Calculated properties

Crystal	Space group	System	Method	Remark	Result
ordered Hf₀.₅Ti₀.₅Si(010)	Pmc2₁, #26	d_slab = 15.4 Å	DFT (PBE)	-	density of states within about 0.2 eV of the Fermi energy 0.624 states/eV per atom
gray antimony (Sb)	-	(11-20)-oriented surface, d_slab = 19.5 Å	DFT (PBE)	doubtful	density of states within about 0.2 eV of the Fermi energy 0.202 states/eV per atom
NbWGe₂Si₂(100)	C2/m, #12	d_slab = 16.3 Å	rVV10	-	density of states within about 0.2 eV of the Fermi energy 0.460 states/eV per atom
InGaNAs	P3m1, #156	-	RPBE+D3	-	density of states within about 0.2 eV of the Fermi energy 0.102 states/eV per atom
Rh₃Si₂(0001)	P-3m1, #164	d_slab = 10.1 Å	WC	-	density of states within about 0.2 eV of the Fermi energy 0.541 states/eV per atom
Hf3S2Se2Te2	C2/m	-	PBE+D3(BJ)	-	density of states within about 0.2 eV of the Fermi energy 0.150 states/eV per atom
CoSi2	-	(110) film, about 10 Å thick, with W for the outermost Co	DFT (PBE)	-	density of states within about 0.2 eV of the Fermi energy 0.491 states/eV per atom
TiRuO₄(100)	Cmmm, #65	d_slab = 9.7 Å	DFT (PBEsol)	-	density of states within about 0.2 eV of the Fermi energy 0.542 states/eV per atom; spin polarization ratio near the Fermi energy -18.61 %